## molybdenum (110) surface with an ordered (2×1) oxygen adlayer in three-fold hollows at half-monolayer coverage, reaction MoO2Cl2 → MoO2Cl* + Cl* at a full inhibitor layer of (dimethylamino)trimethylsilane (bound by SiMe3(NMe2) → SiC3H9* + C2H6N*; 1.1 per nm²), less one molecule per cell,, lateral cell area 1.82 nm², under 10 Pa of gas
transition-state theory on optB88-vdW//r²SCAN+rVV10 results
remark: not checked against measurements; an unconfirmed saddle; the product can fall back, so it assumes a further step that takes 1 s; with estimated vibrations
lg(r_net / s⁻¹) per site, competing pathways excluded, T = 250 °C: -2.5
lg(r_net / s⁻¹) per site, competing pathways excluded, T = 400 °C: -2.1
lg(r_net / s⁻¹) per site, competing pathways excluded, T = 550 °C: -2.0

## amorphous SiO2 with 4.1 OH per nm², reaction [C2H3O2]* + RuCpEt(CO)2 → [C2H3O2]Ru(C5H5)Et(CO)* + CO (RuCpEt(CO)2 = dicarbonyl(cyclopentadienyl)(ethyl)ruthenium) at a full inhibitor layer of acetic acid (bound by AcOH + OH* → C2H3O2* + H2O; 3.4 per nm²), less one molecule per cell,, 1.45 nm² cell, gas at 10 Pa
transition-state theory on HSE06-D3(BJ)//r²SCAN+rVV10 results
remark: not checked against measurements; an unconfirmed saddle; one patch of a glass that a learned potential made; the slab has a lower form; with estimated vibrations
lg(r_net / s⁻¹) per site, competing pathways excluded, T = 150 °C: -24.7
lg(r_net / s⁻¹) per site, competing pathways excluded, T = 250 °C: -20.2
lg(r_net / s⁻¹) per site, competing pathways excluded, T = 350 °C: -17.1

## Cu(100) (clean surface), reaction Ru(tmm)(CO)3 → C7H5O3Ru* + H* (by C-H scission; Ru(tmm)(CO)3 = tricarbonyl(trimethylenemethane)ruthenium), lateral cell area 1.01 nm², under 10 Pa of gas
transition-state theory on rev-vdW-DF2//r²SCAN+rVV10 results
remark: this method missed its lab check on sticking probabilities; assumes that the H is carried off; the adsorbed molecule has a nearly broken bond
lg(r_net / s⁻¹) per site, competing pathways excluded, T = 150 °C: -5.5
lg(r_net / s⁻¹) per site, competing pathways excluded, T = 250 °C: -2.5
lg(r_net / s⁻¹) per site, competing pathways excluded, T = 350 °C: -2.1
lg(r_net / s⁻¹) per site, competing pathways excluded, T = 450 °C: -1.8

## W(110) (clean surface), reaction Si(OH)(OtBu)3 → Si(OtBu)3* + OH* (Si(OH)(OtBu)3 = tris(tert-butoxy)(hydroxy)silane) at a full inhibitor layer of (dimethylamino)trimethylsilane (bound by SiMe3(NMe2) → SiC5H14N* + ½ H2; 2.0 per nm²), lateral cell area 1.48 nm², under 10 Pa of gas
transition-state theory on optB88-vdW//r²SCAN+rVV10 results
remark: not checked against measurements; a product has no bond to the surface, and might desorb; an unconfirmed saddle; its electronic state is in doubt; other bonds change too; with estimated vibrations
lg(r_net / s⁻¹) per site, competing pathways excluded, T = 150 °C: -28.4
lg(r_net / s⁻¹) per site, competing pathways excluded, T = 250 °C: -23.8
lg(r_net / s⁻¹) per site, competing pathways excluded, T = 350 °C: -20.6

## a-HfO2 with a surface OH coverage of 6.7 per nm², reaction O-H* + Hf(NO3)4 → O-Hf(NO3)3* + HNO3 at a full inhibitor layer of aniline (bound by aniline + OH* → C6H6N* + H2O; 4.2 per nm²), lateral cell area 1.19 nm², under 10 Pa of gas
transition-state theory on rev-vdW-DF2//r²SCAN+rVV10 results
remark: not checked against measurements; a surface atom is drawn up, over an unknown barrier; from a constrained structure, not a true saddle; one patch of a glass that a learned potential made; the top may be a constrained point on the way into the layer; with estimated vibrations
lg(r_net / s⁻¹) per site, competing pathways excluded, T = 150 °C: -25.2
lg(r_net / s⁻¹) per site, competing pathways excluded, T = 250 °C: -21.1
lg(r_net / s⁻¹) per site, competing pathways excluded, T = 350 °C: -18.3

## NH2- and H-passivated Si(100)-(2×1) with one of each on every dimer and the NH2 groups lined up on a single side of the row, reaction [C4H9S]* + Hf(NMe2)4 → NMe2* + [C4H9S]Hf(NMe2)3 (Hf(NMe2)4 = tetrakis(dimethylamido)hafnium) at a full inhibitor layer of butanethiol (bound by BuSH + NH2* → C4H9S* + NH3; 3.4 per nm²), less one molecule per cell,, lateral cell area 1.18 nm², under 10 Pa of gas
transition-state theory on rev-vdW-DF2//r²SCAN+rVV10 results
remark: not checked against measurements; from a constrained structure, not a true saddle; the separated products may be too high; with estimated vibrations
lg(r_net / s⁻¹) per site, competing pathways excluded, T = 150 °C: -11.1
lg(r_net / s⁻¹) per site, competing pathways excluded, T = 250 °C: -10.2
lg(r_net / s⁻¹) per site, competing pathways excluded, T = 350 °C: -9.7

## Ru(0001) (clean surface), reaction Ru(EtCp)2 → C14H17Ru* + H* (by C-H scission; Ru(EtCp)2 = bis(ethylcyclopentadienyl)ruthenium) at a full inhibitor layer of acetone (bound by acetone → C3H5O* + ½ H2; 4.4 per nm²), lateral cell area 1.57 nm², under 10 Pa of gas
transition-state theory on optB88-vdW//r²SCAN+rVV10 results
remark: not checked against measurements; a spectator ligand has slipped on or left its metal; an unconfirmed saddle; assumes that the H is carried off; the inhibitors move aside, over an unknown barrier; with estimated vibrations
lg(r_net / s⁻¹) per site, competing pathways excluded, T = 150 °C: -23.8
lg(r_net / s⁻¹) per site, competing pathways excluded, T = 250 °C: -19.6
lg(r_net / s⁻¹) per site, competing pathways excluded, T = 350 °C: -16.6

## clean (100) surface of TiN, reaction ZrCp(NMe2)3 → C11H22N3Zr* + H* (by C-H scission, with the H going to the surface's N; ZrCp(NMe2)3 = (cyclopentadienyl)tris(dimethylamido)zirconium), lateral cell area 1.16 nm², under 10 Pa of gas
transition-state theory on optB88-vdW//r²SCAN+rVV10 results
remark: r2SCAN+rVV10 missed its lab check on sticking probabilities; crowded by its periodic images; the product can fall back, so it assumes a further step that takes 1 s; with estimated vibrations
lg(r_net / s⁻¹) per site, competing pathways excluded, T = 150 °C: -11.6
lg(r_net / s⁻¹) per site, competing pathways excluded, T = 250 °C: -9.2
lg(r_net / s⁻¹) per site, competing pathways excluded, T = 350 °C: -9.6
lg(r_net / s⁻¹) per site, competing pathways excluded, T = 450 °C: -10.8

## a-Al2O3 with a surface OH coverage of 7.2 per nm², reaction [C7H5O2]* + MoCl5 → Cl* + [C7H5O2]MoCl4* at a full inhibitor layer of benzoic acid (bound by PhCOOH + OH* → C7H5O2* + H2O; 4.5 per nm²), less one molecule per cell,, lateral cell area 1.11 nm², under 10 Pa of gas
transition-state theory on optB88-vdW//r²SCAN+rVV10 results
remark: not checked against measurements; a chelated product may be lower; a product has no bond to the surface, and might desorb; from a constrained structure, not a true saddle; one patch of a glass that a learned potential made; other bonds change too; the product can fall back, so it assumes a further step that takes 1 s; the slab has a lower form; with estimated vibrations
lg(r_net / s⁻¹) per site, competing pathways excluded, T = 250 °C: -15.3
lg(r_net / s⁻¹) per site, competing pathways excluded, T = 400 °C: -15.0
lg(r_net / s⁻¹) per site, competing pathways excluded, T = 550 °C: -14.8